w-aluminum nitride, native Al interstitial (Al_i), charge 0, spin 1/2, about Cs symmetry, nucleus: N with 5 Al at 1.85 to 2.11 Å, 3.26 Å from the atom with the most spin
functional: PBEsol on HSE06 geometries
isotropic ¹⁴N hyperfine coupling a: 28.8 MHz
axial ¹⁴N hyperfine coupling b (A∥ = a + 2b): 2.61 MHz
quadrupole coupling eQVzz/h of ¹⁴N: -1.66 MHz
net spin on the atom (in its Voronoi cell): 0.065 electrons

SiH3 adsorbed on Ni/Si-terminated NiSi(111) precovered with 5.2 CH3 per nm², 1.16 nm² cell
functional: optB88-vdW//rev-vdW-DF2
remark: the same calculation in rev-vdW-DF2 missed its lab check on clean surfaces
formation energy (against SiH4(g) and H2(g)): -0.30 eV
change in adsorption energy from the clean surface (positive if weaker): 0.59 eV

alpha-quartz silica, interstitial N atom (N_i), energetically preferred configuration in each charge state
functional: HSE06
remark: the supercell may bias an open shell's anisotropy; not checked against measurements
lowest principal value of the elastic dipole (positive if it expands the crystal) (charge 0): 0.1 eV
middle principal value of the elastic dipole (positive if it expands the crystal) (charge 0): 2.6 eV
highest principal value of the elastic dipole (positive if it expands the crystal) (charge 0): 3.8 eV

gaseous Si(CH3)3(N(C(CH3)(NCH(CH3)2))(CH(CH3)2)), 10 Pa in N2 carrier gas at 100 Pa
functional: unimolecular rate theory on ωB97M-V//PBE0-D3(BJ)
remark: this method missed its lab check on main-group rates; faster routes may be missing
log10 of an upper bound on the total one-step unimolecular decomposition rate in s⁻¹ (100 °C): -21.2
log10 of an upper bound on the total one-step unimolecular decomposition rate in s⁻¹ (200 °C): -13.5
log10 of an upper bound on the total one-step unimolecular decomposition rate in s⁻¹ (300 °C): -7.7
log10 of an upper bound on the total one-step unimolecular decomposition rate in s⁻¹ (400 °C): -3.4
temperature at which an upper bound on the total one-step unimolecular decomposition rate reaches 0.01 s⁻¹: 440 °C

wurtzite GaN with compensating vacancies on 4.17% of the cation sites and compensating vacancies on 4.17% of the N sites, stress-free, Ga46N46 cell, single domain
functional: r2SCAN
elastic constant C11: 310 GPa
elastic constant C12: 114 GPa
elastic constant C13: 81 GPa
elastic constant C33: 327 GPa
elastic constant C44: 78 GPa

*CH3CH2CH2C → *CH3CH2CHC + *H on theta-CuAl2(001) (Al-terminated)
functional: harmonic transition-state theory on r²SCAN+rVV10//rev-vdW-DF2
remark: the same calculation in rev-vdW-DF2 missed its lab check on barriers; the surface itself rearranges
log10 of the forward rate constant in s⁻¹ (200 °C): 1.5
log10 of the forward rate constant in s⁻¹ (300 °C): 3.5
log10 of the forward rate constant in s⁻¹ (400 °C): 5.0
log10 of the backward rate constant in s⁻¹ (300 °C, per site at unit coverages): 7.5

H at the coincidence interface of Cu(111) with β-Si3N4(0001), one solute atom per 0.50 nm², matched at 9:1 surface cells, rotated by 0°, Si3N4 strained by -0.3% and -0.3%
functional: r2SCAN
remark: this method missed its lab check; an idealized interface, with no sites tried inside the Si3N4; the fracture surfaces are metastable; the conductor would break within itself first; includes a transfer of charge that parted faces wouldn't have
Rice-Wang change in the work of separation per solute atom (negative if embrittling) (solute on the Si3N4 fracture surface): -0.95 eV
change in the work of separation per area (solute on the Si3N4 fracture surface): -0.31 J/m²

perovskite SrZrO3, (001) film at 0% biaxial strain, space group Pnma, pseudocubic axes a ≤ b
functional: PBEsol on r²SCAN+rVV10 geometries
remark: not checked against measurements
mean Born effective charge of Sr along a: 2.51 e
mean Born effective charge of Sr along b: 2.45 e
mean Born effective charge of Sr along c: 2.51 e
mean Born effective charge of Zr along a: 5.94 e
mean Born effective charge of Zr along b: 5.94 e
mean Born effective charge of Zr along c: 5.94 e

the second transition state in the aqueous cleavage of the Si-O bond of SiH(SiH3)2-OH (a cluster model of silicon) by F⁻, 3 further explicit waters, etchant at 1 mol/L, associative path; at this point: Si-O breaks and 2 H transfers
functional: ωB97M-V/SMD//B3LYP-D4
Si-O Wiberg bond order (bond to the leaving group): 0.14
intrinsic atomic orbital charge on the central Si: 0.72 e
intrinsic atomic orbital charge on the leaving O: -0.76 e

pair of W(110) electrodes separated by amorphous Al2O3, Al atom (bonded to 3 O at 1.81 to 2.02 Å and 1 W at 2.69 Å; 2.6 Å into the amorphous Al2O3 from the electrode's outer plane) in a stack
functional: PBEsol ΔSCF on r²SCAN geometries
remark: atoms' shifts narrowly missed their lab check; one small model of the interface; the stack has a lower, rebuilt form; the shift's zero is unsure by a few tenths of an eV; the frozen core made Al's shifts 12% off in test molecules
core-level Al 2p binding-energy shift (relative to the mean line 3 to 5.5 Å from the metal in the amorphous Al2O3): -1.42 eV
initial-state part of the Al 2p shift (relative to the mean line 3 to 5.5 Å from the metal in the amorphous Al2O3): -0.47 eV
final-state (screening) part of the Al 2p shift (relative to the mean line 3 to 5.5 Å from the metal in the amorphous Al2O3): -0.95 eV

Ru(0001) (clean surface), reaction [C6H5N]H* + Hf(OtBu)4 → [C6H5N]Hf(OtBu)3* + tBuOH (Hf(OtBu)4 = tetrakis(tert-butoxo)hafnium) at a full inhibitor layer of aniline (bound by aniline → C6H6N* + ½ H2; 1.9 per nm²), at a gas pressure of 10 Pa, in a 1.57 nm² simulation cell
functional: transition-state theory on rev-vdW-DF2//r²SCAN+rVV10
remark: not checked against measurements; with estimated vibrations
Arrhenius activation energy of the reaction from the adsorbed state (250 °C): 0.63 eV
log10 of the rate constant of the reaction from the adsorbed state in s⁻¹ (250 °C): 7.0
log10 of the reverse rate constant in s⁻¹ (250 °C): 8.3
Arrhenius activation energy of desorption of the gaseous product (250 °C): 0.73 eV
log10 of the rate constant of desorption of the gaseous product in s⁻¹ (250 °C): 7.4
log10 of the reaction probability per collision (250 °C): -6.4

O vacancy capturing one H in amorphous In-Zn-O (In:Zn = 1:1), 1 In and 3 Zn in the site's coordination shell, average of 6 such sites, electron chemical potential at the CBM, atomic references ½O2 and ½H2
functional: HSE06
remark: a learned potential made the glass; not checked against measurements
formation energy (charge +1): 2.47 eV

CaNiN (calcium nickel nitride) (#131), at the r2SCAN equilibrium geometry
functional: LAK
mean Fermi velocity: 4.66 ×10⁵ m/s

amorphous In-Zn oxide (In:Zn = 1:2), O atom (bonded to 4 Zn; 2.69 Å from the defect) at interstitial H (charge -1; as H on metal; nearest metals Zn at 1.6 Å, In at 1.9 Å, Zn at 2.7 Å, Zn at 2.8 Å and Zn at 2.8 Å)
functional: r2SCAN
remark: such values missed their lab check; a learned potential made the glass; the structure isn't a minimum in HSE06; usually not the lowest form at this charge
quadrupole coupling C_Q of ¹⁷O: 2.16 MHz
field-gradient asymmetry η: 0.29

cassiterite (tin dioxide), Zn dopant on a Sn site neighboring an interstitial H atom (Zn_Sn–H_i), charge -1, atom: Zn with 6 O at 1.97 to 2.35 Å, part of the defect
functional: r²SCAN ΔSCF
remark: such values missed their lab check, which had only other elements
core-level Zn 2p binding-energy shift (relative to Zn on Sn's site at charge -2): 0.72 eV
initial-state part of the Zn 2p shift (relative to Zn on Sn's site at charge -2): 0.76 eV
final-state (screening) part of the Zn 2p shift (relative to Zn on Sn's site at charge -2): -0.04 eV

Pd(100) substrate with a pseudomorphic Nb coating, 1 monolayer
functional: r²SCAN+rVV10
remark: the slab's magnetism may be an artefact
work function: 4.84 eV
shortest distance from the first layer to substrate Pd: 2.78 Å
Bader charge per atom of the first layer: 0.48 e
magnitude of the top layer's Hirshfeld spin moment per atom: 0.15 μB
top layer's d-band centre relative to the Fermi level: 0.60 eV